{"formula": "24R-SiC", "sg": "R3m", "case": "-0.75% uniaxial strain along [11-20]", "xc": "Vashishta (force field)", "strain-induced change in total energy [meV/atom]": 0.613, "σ (uniaxial, tension positive) [GPa]": -2.544}
{"formula": "monoclinic HfGeSiN₄", "sg": "Cm, No. 8", "case": "(001) biaxial strain, ε = -1.2%", "xc": "DFT (PBE)", "strain-induced change in total energy [meV/atom]": 4.207, "half-trace of the in-plane stress tensor (compression negative) [GPa]": -4.908}
{"formula": "stannite copper cadmium tin selenide", "case": "(001) biaxial strain, ε = -2.4%", "xc": "DFT (r2SCAN)", "strain-induced change in total energy [meV/atom]": 5.806, "half-trace of the in-plane stress tensor (compression negative) [GPa]": -1.615}
{"formula": "orthorhombic CdCuAg", "sg": "Imma, No. 74", "case": "+1.5% axial strain along [001] at fixed cross-section", "xc": "PET-OMat-S (machine-learned potential)", "strain-induced change in total energy [meV/atom]": 1.113, "σ (uniaxial, tension positive) [GPa]": 1.335}